gas-phase silylation Ru(C2H5)Cp(CO)2 + SiHCl3 → Ru(SiCl3)Cp(CO)2 + C2H6 by ωB97X-D3(BJ) => interatomic distance R(Ru-Si) of the newly created bond in the first product 2.30 Å, Mayer bond order of the first product's new ruthenium–silicon bond 0.94, Hirshfeld charge of Ru in the first product 0.25 e, H-C distance (new bond, second product) 1.10 Å, H–C Mayer bond order in the second product (new bond) 0.98
antipolar orthorhombic (Pbca) ZrO2 with La on 12.5% of the cation sites and compensating vacancies on 3.12% of the O sites, with the dopants filling adjacent cation planes in turn, normal to the polar phase's a axis, no external stress, supercell composition Zr28La4O62 by DFT-r2SCAN (remark: not checked against measurements) => smallest of the three pseudocubic lattice parameters 5.116 Å, intermediate edge length of the pseudocubic cell 5.174 Å, longest edge of the pseudocubic cell 5.342 Å
gas-phase dissociation AlMe3(NMe3)⁺ → AlMe3 + NMe3⁺ by ωB97M-V//ωB97X-D3(BJ) (remark: not checked against measurements) => energy change on dissociation at 0 K 1.07 eV
substrate-free 1L-InSe with one adsorbed Ti atom by DFT-HSE06 (remark: such sites, shapes and spins missed their lab check) => Δz of Ti above the outermost atomic plane (q = +1) 0.52 Å, Bader net charge on titanium in charge state +1 1.33 e, distance from Ti to the nearest Se atom, charge state q = 0 2.56 Å, Δz of Ti above the outermost atomic plane (q = 0) 0.46 Å, Bader net charge on titanium in charge state 0 1.19 e, N_↑ − N_↓ (q = -1) 1 μ_B